{"compound": "monoclinic Cs₃RbRh₂O₆", "space_group": "C2/m, monoclinic", "method": "r2SCAN+rVV10", "n-type DOS effective mass [m₀]": 17, "300 K effective density of conduction-band states NC [cm⁻³]": 1.8e+21, "gap to the next-higher conduction band in the same spin channel [eV]": 0.00, "hole DOS mass mdh [m₀]": 21, "NV (300 K) [cm⁻³]": 2.3e+21, "E(VB) − E(VB−1) in the spin channel of the valence-band maximum [eV]": 0.01}
{"compound": "tetragonal Y₂Cr₂O₇", "space_group": "I4₁/a, tetragonal", "method": "r2SCAN+U", "n-type DOS effective mass [m₀]": 2.0, "300 K effective density of conduction-band states NC [cm⁻³]": 7.3e+19, "gap to the next-higher conduction band in the same spin channel [eV]": 0.16, "separation between the spin-up and spin-down conduction band minima [eV]": 1.67, "hole eff. mass [m₀]": 3.3, "hole DOS mass mdh [m₀]": 6.4}